Simulation summary

dissociation of adsorbed cyclo[C(CH3)CH2CH2CH2CH2CH2] into cyclo[C(CH3)CH2CH2CH2CH2CH]* and H* on Mo(110)
functional: harmonic transition-state theory on r²SCAN+rVV10//rev-vdW-DF2
remark: the same calculation in rev-vdW-DF2 missed its lab check on barriers
200 °C forward rate constant, log10(k/s⁻¹): 11.9
300 °C forward rate constant, log10(k/s⁻¹): 12.1
400 °C forward rate constant, log10(k/s⁻¹): 12.3
log10 k_b (s⁻¹ per site, unit coverages) at 300 °C: 3.9

the reaction RuH(PF3)2* → Ru(PF3)2* + H* on Ru(0001)
functional: harmonic transition-state theory on RPBE//rev-vdW-DF2
remark: a bond is so stretched that an adsorbate may be little more than its pieces; a ligand is bound by another atom than usual
200 °C forward rate constant, log10(k/s⁻¹): 11.5
300 °C forward rate constant, log10(k/s⁻¹): 11.8
400 °C forward rate constant, log10(k/s⁻¹): 12.0